First-principles data

Task: estimate the WC result for LaScAs (P4/nmm) (in the unit cell of SrScAs).
Answer: calculated band gap 0.00 eV

Task: estimate the HSEsol result for Y₂TiIn₂ (Immm) (in the unit cell of Y₂ScIn₂).
Answer: calculated band gap 0.00 eV

Task: estimate the revTPSS result for InAlPSb (Pmm2) (in the unit cell of InGaPSb).
Answer: calculated band gap 0.38 eV

Task: estimate the PBEsol+D3(BJ) result for wurtzite zinc sulfide ([0001], [11-20] shear strain component = +4.5%).
Answer: calculated band gap 1.95 eV
As measured, unstrained ZnS (2H, P63mc) has a band gap of 3.91 eV (2 K, gap at Gamma).

Task: estimate the HISS result for La₃CuSnSe₇ (P6₃).
Answer: calculated band gap 2.58 eV

Task: estimate the PBEsol+DMFT result for ZrNb₂N₃ (R32).
Answer: calculated band gap 0.00 eV

Q: What does LDA give for HfTi2Hg3 (P4/mmm)?
A: The calculated band gap is 0.00 eV.

Task: estimate the PBEsol+D3(BJ) result for GaAlPSb (Pmm2) (ε_biax = +3% in the (010) plane, all other strains zero).
Answer: calculated band gap 0.00 eV